Simulation summary

* Na2IrTaO6 in P2_1/c, (110) facet: r²SCAN surface energy 1.19 J/m2
* Sr2CdBi2 in Cmc2_1, (011) facet: r²SCAN+rVV10 surface energy 0.65 J/m2
* HfS in P6_3/mmc, (10-11) facet: r²SCAN surface energy 0.76 J/m2
* Mg2CoGaGe2 in P-4m2, (100) facet, spin-restricted: r²SCAN surface energy 0.91 J/m2
* CaAl3 in P63/mmc, (10-11) surface: r²SCAN surface energy 0.91 J/m2
* Ba2HfTaO6 in Fm-3m, (100) surface, another cut: r²SCAN surface energy 1.31 J/m2
* Ga3OBr5 in P-1, (100) facet: r²SCAN+rVV10 surface energy 0.18 J/m2
* LiGaCr4O8 in F-43m, (100) surface: r²SCAN+U (remark: may be polar) surface energy 1.47 J/m2